mBEEF run on In3Te4 (space group R-3m), substitutional I on the Te site (3-fold site), 1 in 16 finished: density of states within about 0.4 eV of the Fermi energy = 0.231 states/eV per atom
HSE06 run on Zr2PtNi (space group Pmn21) finished: density of states within about 0.4 eV of the Fermi energy = 0.575 states/eV per atom